First-principles data

With LDA, we obtain for Cd₂HgF₆ (space group C2/m) a highest zone-centre vibration of the computed cell of 400.6 cm⁻¹ and an energy relative to the Immm order of -0.130 meV/atom.